When Ca24PdSn3O32 in Pm-3m is calculated with r2SCANh, the cell volume per atom is 14.2 A^3/atom.